Simulation summary

HgCuZr<sub>4</sub> (P4/mmm); GGA-PBE (remark: without LO-TO splitting); highest phonon wavenumber at q = 0 (without LO–TO splitting) 194 cm^-1